## double perovskite Cs2CuSbBr6
r2SCAN+rVV10 results
energy separation between the two highest valence bands: 0.55 eV